formula & space group & case & functional & remark & result \\
\hline
Ga$_{4}$ZnPt$_{3}$Y$_{2}$ & C222 & copper substituting for platinum (4-fold site), on 1 of 9 sublattice sites & MS-PBEl & doubtful: it includes the strain energy of another functional's geometry & substitution energy 1.3 eV \\
ZnBaO$_{2}$ & P3$_{1}$21 & - & HSE06 & - & shear modulus (Hill average) 37.17 GPa; Young's modulus (Hill average) 98.23 GPa; elastic constant C11 140.6 GPa; elastic constant C12 73.30 GPa; elastic constant C13 66.34 GPa; elastic constant C33 132.6 GPa \\
Nb$_{2}$Ti$_{4}$CN$_{5}$ & C2/m & - & PET-OMAD-S (machine-learned potential) & without LO-TO splitting & top optical phonon 752 cm⁻¹ \\
PtAcI & - & neutral vacant platinum site in a sheet, 24 atoms/cell & r2SCAN & - & height between the outermost atoms 8.294 Å; mean outward shift of the defect site's first shell of neighbours -0.286 Å; largest shift of a host atom 0.538 Å \\
Pt$_{8}$Mn & I4/mmm & cobalt substituting for platinum (next to 1 Mn and 11 Pt), on 1 of 24 sublattice sites & PBEsol & - & density of states within about 0.4 eV of the Fermi level 1.155 states/eV per atom; spin polarisation near the Fermi level 15.65 %; largest spin moment on one atom 3.552 μB \\
Y$_{5}$SbBi$_{4}$ & Immm & - & r2SCAN & - & density of states within about 0.4 eV of the Fermi level 0.130 states/eV per atom \\
Sn$_{4}$Ru & Ccce & (110)-oriented surface, slab thickness = 10.9 Å & HSE06 & doubtful: it includes the strain energy of another functional's geometry & surface energy 0.8 J/m² \\
Sn$_{2}$Te$_{3}$ & R$\bar{3}$m & selenium substituting for tellurium (3-fold site), on 1 of 21 sublattice sites & MS-B86bl & - & density of states within about 0.4 eV of the Fermi level 0.467 states/eV per atom \\